DFT results

Formula; Case; Functional; Remark; Change in transition-state energy from the clean surface, with both energies relative to the gas [eV]
elementary step (CH3)3CNH2(ad) → CH3C(CH2)(CH3)NH2(ad) + H(ad) on acac-modified Ru(0001) (ligand density 2.5 nm⁻²); 1.59 nm² cell, acac: acetylacetonate; r2SCAN+rVV10//rev-vdW-DF2; "the same calculation in rev-vdW-DF2 missed its lab check on clean surfaces' barriers; the clean surface's cell may differ in width"; 0.53